Simulation summary

Crystal, Case, Theory, Remark, Orientationally averaged effective hole mass (harmonic average) [m_0]
orthorhombic ZnSiN2, -0.75% uniaxial strain along [100], PBEsol, doubtful, 1.205